| Compound | Symmetry | Case | Theory | Calculated band gap [eV] |
|---|---|---|---|---|
| LaY2O4 | Cmcm | -1.5% biaxial strain in the (001) plane | hybrid DFT (HSE06) | 0.00 |